| Formula | Case | Method | Remark | Result |
|---|---|---|---|---|
| amorphous SiO2 with 4.1 OH per nm² | band of the Si-O stretch of OH bonded to Si (mixed with the motion of the slab's own bonds; the lower in wavenumber of 2 such; one mode per cell) at the reacting site before the step O-H* + SiHCl3 → O-SiHCl2* + HCl, 1.5 nm² cell | DFT-PBEsol | not checked against measurements; one small patch, and a learned potential made the glass; less sure, as it couples to atoms that were held | surface-normal component of the infrared intensity per cell 6.9 km/mol |
| otherwise H-saturated Si(110) surface | band of the Si-H stretch of SiH bonded to three Si (2 modes per cell) at the reacting site after the step SiH2Cl2(g) → SiH2Cl* + Cl* (at two bonded surface atoms (bare Si and bare Si)), 1.3 nm² supercell | DFT-PBEsol | not checked against measurements; the product may have lower forms; rough, from few k-points | total in-plane IR intensity per cell (both components added) 83 km/mol |
| β-Si₃N₄(0001) with 6.0 NH₂/nm² and 6.0 NH/nm² | band of the rock of NH2 bonded to Si (7 modes per cell) at the reacting site before the step N-H* + MoCl5 → N-MoCl4* + HCl, 1.5 nm² supercell | rev-vdW-DF2 | not checked against measurements | surface-normal component of the infrared intensity per cell 4.8 km/mol |
| a-Al₂O₃ surface at a coverage of 7.2 OH/nm² | band of the O-H stretch of OH bonded to Al (3 modes per cell), 1.1 nm² supercell | DFT-PBEsol | not checked against measurements; one small patch, and a learned potential made the glass; rough, from few k-points | total in-plane IR intensity per cell (both components added) 63 km/mol |
| bare AlN(10-10) | band of the rock of CH3 bonded to Si (the highest in wavenumber of 3 such; one mode per cell) at the reacting site after the step SiMe3(NMe2) → SiMe3* + NMe2*, 0.9 nm² supercell | rev-vdW-DF2 | not checked against measurements; the product may have lower forms | surface-normal component of the infrared intensity per cell 56 km/mol |